Calculations on YSc3Se6 (P21/m) with DFT (r2SCAN) yield an elastic constant (C46) of 1.4 GPa. Calculations on triclinic MnPd4Au7 (P-1, #2) with DFT (r2SCAN) yield an elastic constant (C45) of -0.1 GPa, an elastic constant (C46) of -15.1 GPa and an elastic constant (C56) of -0.1 GPa. Calculations on Rb2CdP2Se6 (P21/c) with r²SCAN+rVV10 yield an elastic constant (C46) of 1.4 GPa. Calculations on C7H7NO6Sr (P-1) with r²SCAN+rVV10 yield an elastic constant (C44) of 29.3 GPa, an elastic constant (C55) of 15.2 GPa, an elastic constant (C66) of 11.8 GPa, an elastic constant (C14) of 3.6 GPa, an elastic constant (C15) of 1.5 GPa and an elastic constant (C16) of -1.1 GPa. Calculations on tetragonal Y2Ni3AuGe4 (P-4m2, #115) with DFT (r2SCAN) yield an elastic constant (C11) of 205 GPa, an elastic constant (C12) of 67.0 GPa, an elastic constant (C13) of 106 GPa, an elastic constant (C33) of 199 GPa, an elastic constant (C44) of 60.1 GPa and an elastic constant (C66) of 37.1 GPa. With DFT (r2SCAN), we obtain for monoclinic Ca5LaN4 (C2/m, #12) an elastic constant (C11) of 121 GPa, an elastic constant (C12) of 34.5 GPa, an elastic constant (C13) of 28.3 GPa, an elastic constant (C22) of 140 GPa, an elastic constant (C23) of 26.5 GPa and an elastic constant (C33) of 106 GPa. With DFT (r2SCAN), we obtain for ScPd6Zn5 (Cmmm) an elastic constant (C11) of 205 GPa, an elastic constant (C12) of 124 GPa, an elastic constant (C13) of 132 GPa, an elastic constant (C22) of 206 GPa, an elastic constant (C23) of 131 GPa and an elastic constant (C33) of 182 GPa. Calculations on LiBi3O4Br2 (Amm2) with DFT (r2SCAN) yield an elastic constant (C11) of 150 GPa, an elastic constant (C12) of 23.7 GPa, an elastic constant (C13) of 20.6 GPa, an elastic constant (C22) of 151 GPa, an elastic constant (C23) of 21.7 GPa and an elastic constant (C33) of 50.9 GPa. Calculations on monoclinic Ga3Al7 (C2/m, #12) with DFT (r2SCAN) yield an elastic constant (C46) of 1.6 GPa. Calculations on Ti3RhP2 (P-4m2) with DFT (r2SCAN) yield an elastic constant (C11) of 275 GPa, an elastic constant (C12) of 158 GPa, an elastic constant (C13) of 108 GPa, an elastic constant (C33) of 355 GPa, an elastic constant (C44) of 74.9 GPa and an elastic constant (C66) of 95.6 GPa. Calculations on tetragonal Sr2Pt4Zn3Sn (P-4m2, #115) with DFT (r2SCAN) yield an elastic constant (C11) of 132 GPa, an elastic constant (C12) of 65.0 GPa, an elastic constant (C13) of 91.5 GPa, an elastic constant (C33) of 149 GPa, an elastic constant (C44) of 32.3 GPa and an elastic constant (C66) of 22.5 GPa. Calculations on Zr12ZnAl3 (P4/mmm) with DFT (r2SCAN) yield an elastic constant (C11) of 151 GPa, an elastic constant (C12) of 76.0 GPa, an elastic constant (C13) of 75.6 GPa, an elastic constant (C33) of 150 GPa, an elastic constant (C44) of 71.7 GPa and an elastic constant (C66) of 73.2 GPa. With r²SCAN+U, we obtain for orthorhombic CaNiSnO(PO4)2 (Pnma, #62) an elastic constant (C44) of 28.3 GPa, an elastic constant (C55) of 43.2 GPa and an elastic constant (C66) of 57.3 GPa. With DFT (r2SCAN), we obtain for tetragonal Pd2CuZn (P4/mmm, #123) an elastic constant (C11) of 276 GPa, an elastic constant (C12) of 84.8 GPa, an elastic constant (C13) of 146 GPa, an elastic constant (C33) of 213 GPa, an elastic constant (C44) of 95.4 GPa and an elastic constant (C66) of 29.4 GPa. Calculations on monoclinic La5Te6 (C2/m, #12) with r²SCAN+rVV10 yield an elastic constant (C46) of 18.0 GPa. Calculations on orthorhombic SrCu2In5 (Immm, #71) with DFT (r2SCAN) yield an elastic constant (C44) of 31.0 GPa, an elastic constant (C55) of 25.0 GPa and an elastic constant (C66) of 35.7 GPa.